DFT results

transition-state theory on HSE06-D3(BJ)//r²SCAN+rVV10 gives the reaction Mo(CO)6 → MoC6O6(CH3)* (in which the surface's Si-C bond parts, with what it took from the surface in brackets) on amorphous SiO2 with 4.1 Si-CH3 groups/nm² (1.45 nm² cell, gas at 10 Pa) (remark: r2SCAN+rVV10 missed its lab check on sticking probabilities; may include the release of crowding strain; one patch of a glass that a learned potential made; the slab may have a lower form; with estimated vibrations) a log10 of the rate constant from the adsorbed state in s⁻¹ at 250 °C of -21.1.